Simulation summary

## Sc3Se2S (space group Immm)
DFT-r2SCAN results
unscreened Drude plasma frequency ħω_p: 4.48 eV
lowest unscreened intraband plasma energy over electric-field directions: 2.26 eV
first (lowest) plasmon energy: 2.56 eV
extent of the optically clear region above the plasmon energy: 0.00 eV
quasi-static Q_LSPR (−ε_1/ε_2) at 633 nm: 0.85
solar energy absorption of an opaque layer: 42 %

## GaAgLa (space group P-6m2)
DFT-r2SCAN results
electron occupation of the 4s subshell per gallium atom: 1.3
centroid of the occupied Ga 4s PDOS (E_F = 0): -6.16 eV
electron occupation of the 4p subshell per gallium atom: 2.3
centroid of the occupied Ga 4p PDOS (E_F = 0): -1.71 eV

## Sc4Mg5Ag (space group P4/mmm)
DFT-r2SCAN results
principal EFG component V_zz at the Ag site: -4.50 ×10²¹ V/m²
EFG asymmetry parameter η at the Ag site: 0.00

## Pd3Ag2Au (space group P21/m)
DFT-r2SCAN results
DOS at E_F with SOC: 0.54 per eV per atom